Simulation summary

trigonal InAl3P3Bi (P3m1) (at 4.5 GPa) was studied in PBEsol, where its density of electronic states g(E) within roughly 0.2 eV on either side of the Fermi level equals 0.123 states/eV per atom.

trigonal ordered Si0.5Ge0.25Sn0.25 (P3m1) (-3% biaxial strain in the (10-10) plane, other dimensions held) was studied in AM05, where its density of electronic states g(E) within roughly 0.2 eV on either side of the Fermi level equals 0.136 states/eV per atom, its direction-averaged ω_p equals 1.652 eV and its product of resistivity and electron mean free path, averaged over directions equals 75.93 10⁻¹⁶ Ω m².

trigonal In2GaN2As (P3m1) was studied in MS-B86bl, where its density of electronic states g(E) within roughly 0.2 eV on either side of the Fermi level equals 0.089 states/eV per atom.

trigonal InGa2N2As (P3m1) was studied in vdW-DF-cx, where its density of electronic states g(E) within roughly 0.2 eV on either side of the Fermi level equals 0.107 states/eV per atom.

Within optB88-vdW, rhombohedral ordered In0.8Al0.2As0.6Sb0.4 (R3m) (+1.5% biaxial strain in the (0001) plane, other dimensions held) is found to have a density of electronic states g(E) within roughly 0.2 eV on either side of the Fermi level of 0.043 states/eV per atom.

tetragonal ordered Zr2.5Ti0.5Sn (I4/mmm) (+4.5% shear strain between [001] and [110]) was studied in HSE12s, where its density of electronic states g(E) within roughly 0.2 eV on either side of the Fermi level equals 0.851 states/eV per atom, its strain energy E_s equals 11.77 meV per atom and its shearing stress (τ) equals 3.886 GPa.

rhombohedral ordered AlP0.75As0.25 (R-3m) was studied in PBEsol, where its density of electronic states g(E) within roughly 0.2 eV on either side of the Fermi level equals 0.301 states/eV per atom.

Within AM05, Cd6PtAg (Amm2) is found to have a density of electronic states g(E) within roughly 0.2 eV on either side of the Fermi level of 0.317 states/eV per atom.

tetragonal Ti3MoRh2 (P4/mmm) (on the lattice of Ti3MoCu2) was studied in SG4, where its density of electronic states g(E) within roughly 0.2 eV on either side of the Fermi level equals 0.698 states/eV per atom.

Within PBEsol, hexagonal BaSi2 (barium silicide) (P6/mmm) (-3% biaxial strain in the (11-20) plane) is found to have a density of electronic states g(E) within roughly 0.2 eV on either side of the Fermi level of 0.525 states/eV per atom, an average Fermi velocity of 5.375 10⁵ m/s and a ⟨σ_∥⟩ (tension positive) of -3.482 GPa.

NiAs-type AlAs (P63/mmc) was studied in r2SCAN, where its density of electronic states g(E) within roughly 0.2 eV on either side of the Fermi level equals 0.154 states/eV per atom, its average Fermi velocity equals 7.164 10⁵ m/s and its ΔE relative to the ZB phase equals 318.4 meV per atom.

Within PBEsol, TaPt2 (Immm) (at 12 GPa) is found to have a density of electronic states g(E) within roughly 0.2 eV on either side of the Fermi level of 0.475 states/eV per atom and an average Fermi velocity of 6.593 10⁵ m/s.

TaSi3CGe3 (Pmm2) was studied in HLE17, where its density of electronic states g(E) within roughly 0.2 eV on either side of the Fermi level equals 0.389 states/eV per atom.

C15 NbCo2 was studied in SCAN, where its density of electronic states g(E) within roughly 0.2 eV on either side of the Fermi level equals 1.436 states/eV per atom.

Within WC, cubic MgLaAuGa (F-43m) (remark: doubtful) is found to have a density of electronic states g(E) within roughly 0.2 eV on either side of the Fermi level of 0.477 states/eV per atom.

tetragonal Ta5Mo (P4/mmm) was studied in BLYP, where its density of electronic states g(E) within roughly 0.2 eV on either side of the Fermi level equals 1.235 states/eV per atom.

Within LDA, tetragonal ZrTaSi (I4/mmm) (+4.5% shear strain between [001] and [100]) is found to have a density of electronic states g(E) within roughly 0.2 eV on either side of the Fermi level of 0.487 states/eV per atom, a strain energy E_s of 9.609 meV per atom and a shearing stress (τ) of 3.932 GPa.

rhombohedral ordered NiSe0.25Te0.75 (R3m) was studied in r2SCAN, where its density of electronic states g(E) within roughly 0.2 eV on either side of the Fermi level equals 0.887 states/eV per atom.

Within rVV10, hexagonal NbMo2Se2Te4 (P-6m2) is found to have a density of electronic states g(E) within roughly 0.2 eV on either side of the Fermi level of 0.536 states/eV per atom.

SrYAu2Ga2 (P-3m1) was studied in BEEF-vdW, where its density of electronic states g(E) within roughly 0.2 eV on either side of the Fermi level equals 0.533 states/eV per atom.

tetragonal VIr2Zn (P4/mmm) (+2% biaxial strain in the (001) plane) was studied in PBEsol, where its density of electronic states g(E) within roughly 0.2 eV on either side of the Fermi level equals 0.771 states/eV per atom, its average Fermi velocity equals 4.763 10⁵ m/s and its ⟨σ_∥⟩ (tension positive) equals 5.155 GPa.

Within r2SCAN+rVV10, monoclinic PbSbTe3 (P21/m) is found to have a density of electronic states g(E) within roughly 0.2 eV on either side of the Fermi level of 0.539 states/eV per atom.

TaNb2Mo5 (I4/mmm) was studied in HSE06, where its density of electronic states g(E) within roughly 0.2 eV on either side of the Fermi level equals 0.453 states/eV per atom.

tetragonal Sc2Zr2CoNiZn2 (I4mm) was studied in LDA (remark: doubtful: the average over energy may be far from the value at the Fermi level itself, and can even change the other way), where its density of electronic states g(E) within roughly 0.2 eV on either side of the Fermi level equals 0.845 states/eV per atom.

Within r2SCAN, tetragonal LaCu2SnGe (I4mm) is found to have a density of electronic states g(E) within roughly 0.2 eV on either side of the Fermi level of 0.294 states/eV per atom, a direction-averaged ω_p of 4.910 eV, a Drude plasma frequency for light polarized in the basal plane of 4.827 eV, an unscreened plasma frequency along c of 5.072 eV, a product of resistivity and electron mean free path, averaged over directions of 16.57 10⁻¹⁶ Ω m² and a product of resistivity and electron mean free path in the ab plane of 17.57 10⁻¹⁶ Ω m².

hexagonal SrSn5 (P6/mmm) was studied in SOGGA11 (remark: doubtful), where its density of electronic states g(E) within roughly 0.2 eV on either side of the Fermi level equals 0.514 states/eV per atom.

Within HSE06, tetragonal WAg8 (I4/mmm) is found to have a density of electronic states g(E) within roughly 0.2 eV on either side of the Fermi level of 0.363 states/eV per atom.

Within WC, Nb2Fe3Co (R-3m) is found to have a density of electronic states g(E) within roughly 0.2 eV on either side of the Fermi level of 1.223 states/eV per atom, a spin polarisation of the electronic states near the Fermi level of 12.27 % and a highest spin magnetic moment among all atomic sites of 1.000 Bohr magnetons.

Within r2SCAN, PdAlTe4 (C2/m) (-1.6% biaxial strain in the (001) plane) is found to have a density of electronic states g(E) within roughly 0.2 eV on either side of the Fermi level of 0.421 states/eV per atom.

CrB-type YGe (-3.6% uniaxial strain along [100]) was studied in PBEsol, where its density of electronic states g(E) within roughly 0.2 eV on either side of the Fermi level equals 0.563 states/eV per atom, its average Fermi velocity equals 4.170 10⁵ m/s and its axial stress under uniaxial loading (tensile positive) equals -4.319 GPa.

Within r2SCAN+rVV10, cubic IrRh7 (Fm-3m) is found to have a density of electronic states g(E) within roughly 0.2 eV on either side of the Fermi level of 1.244 states/eV per atom.

Sc4Zr2Cr2ON (I4/mmm) was studied in PBEsol+SOC, where its density of electronic states g(E) within roughly 0.2 eV on either side of the Fermi level equals 0.913 states/eV per atom, its highest spin magnetic moment among all atomic sites equals 3.027 Bohr magnetons and its maximum absolute local orbital moment equals 0.037 Bohr magnetons.